First-principles data

r²SCAN+SOC predicts that Sn2Ru2LaSr (P4mm) has a mean atomic volume of 25.8 Å³ per atom. PET-OMat-S (machine-learned potential) predicts that Mo2WTaP4 (Fmm2) (remark: without LO-TO splitting) has a highest optical phonon frequency at Γ of 425 cm-1. TM predicts that Be2AsP7 (P1) has an orientationally averaged effective hole mass (harmonic average) of 0.412 m_0. Hartree-Fock gives CuYOTe (P4/nmm) (at a pressure of 5 GPa) (remark: without LO-TO splitting) a highest optical phonon frequency at Γ of 518 cm-1. r2SCAN predicts that InAcTe2 (P2_1/m) has a static k value of 26.6. r2SCAN predicts that orthorhombic tridymite (SiO2) (C2221) (-0.5% biaxial strain in the (001) plane) has a calculated band gap of 6.34 eV. Experiment gives unstrained SiO2 (phase not stated) a band gap of 9.0 eV (indirect). PBEsol gives ScRhPtAu (Pmmm) a DOS near E_F (about ±0.2 eV) of 0.799 states/eV per atom, a mean carrier speed at the Fermi energy of 3.274 10⁵ m/s, a G_H of 90.82 GPa, a Young's modulus (Voigt–Reuss–Hill average) of 236.3 GPa, a Poisson's ratio (Voigt–Reuss–Hill average) of 0.301 and a longitudinal wave velocity of the polycrystalline aggregate of 4.715 km s⁻¹. SevenNet-l3i5 (machine-learned potential) gives SnCeO4 (P4/mmm) (biaxial ε_∥ = -4.5%, (001) plane) (remark: without LO-TO splitting) a highest optical phonon frequency at Γ of 600 cm-1. PBEsol gives Sn2YCa (Amm2) a DOS near E_F (about ±0.2 eV) of 0.628 states/eV per atom, a mean carrier speed at the Fermi energy of 3.837 10⁵ m/s, a G_H of 31.16 GPa, a Young's modulus (Voigt–Reuss–Hill average) of 78.95 GPa, a ħω_p (directional average) of 3.271 eV and a bulk resistivity × MFP, directional mean of 19.88 10⁻¹⁶ Ω m². r2SCAN gives GeSeH2 (Cm) (at the lattice parameters of GeSH2) a calculated band gap of 1.95 eV. LAK gives Al2GaScN4 (R3m) an average electron effective mass of 1.85 m_0. rSCAN predicts that Ti2Ag (I4/mmm) (-2% uniaxial strain along [100]) has a DOS near E_F (about ±0.2 eV) of 0.705 states/eV per atom, a mean carrier speed at the Fermi energy of 3.332 10⁵ m/s, a strain energy E_s of 2.567 meV per atom and a uniaxial normal stress (compression negative) of -2.204 GPa. AM05 gives SnCs2Cl4Br2 (I4/mmm) a calculated band gap of 2.25 eV. PBEsol predicts that Y3O (P6_322) has an E_f of -1.46 eV/atom. SCAN+rVV10 predicts that LaSb2O4Cl (P4/mmm) has an E_f of -2.22 eV/atom. SCAN predicts that BaSbO3 (R-3) (remark: doubtful: it includes the strain energy of another functional's geometry) has an E_f of -2.27 eV/atom.